{"formula": "trigonal Pt₇Te₂Se₆", "sg": "P-3m1", "case": "spin-orbit: if heavy", "xc": "the bands' velocities (r2SCAN, with PBEsol's spin-orbit correction)", "r2SCAN plasma energy including any spin-orbit correction [eV]": 3.79}
{"formula": "monoclinic GeNb₂O₆", "sg": "C2/c", "xc": "HSE", "computed band gap E_g [eV]": 2.72}